Calculated properties

GaN (gallium mononitride), Vac_Ga-F_i, charge +1, spin 3/2, about C3v symmetry, nucleus: Ga with 4 N at 1.94 to 1.96 Å, 4.71 Å from the atom with the most spin, mean of 6 alike / r2SCAN on HSE06 geometries (remark: a state with opposed spins is lower; the ground state is unsure; the isotropic part lacks core polarization; in a test radical the isotropic part was over 25% off the all-electron value) / Fermi contact term for ⁶⁹Ga 1.90 MHz / anisotropic part (A∥ − a_iso)/2 of the ⁶⁹Ga hyperfine interaction 0.81 MHz